We ran DFT (PBEsol) on MoRuCoAl (Pmmm) (on the lattice of TaRuCoAl) and found that its orbital moment of the most magnetic element is 0.064 μB. We ran r2SCAN meta-GGA on NbMn2Fe (P4/mmm) (on the lattice of NbRu2Fe) (remark: doubtful) and found that its orbital moment of the most magnetic element is 0.048 μB. We ran DFT-LDA on MoMnIrGe (F-43m) (-2% uniaxial strain along [001]) and found that its orbital moment of the most magnetic element is 0.068 μB, its energy relative to the unstrained cell is 3.687 meV/atom and its uniaxial stress, positive in tension is -4.458 GPa. When CrCu2ZnN (P4/mmm) (-3% biaxial strain in the (001) plane) is calculated with r2SCAN meta-GGA (remark: doubtful), the orbital moment of the most magnetic element is -0.013 μB, the energy relative to the unstrained cell is 18.89 meV/atom and the mean in-plane stress, positive in tension is -9.366 GPa.